First-principles data

HSE06 hybrid DFT gives Cu2Ni in Cmcm, no. 63 a volume of 11 Å³ per atom.
DFT-LDA gives N in P63/mmc, no. 194 a volume of 18 Å³ per atom.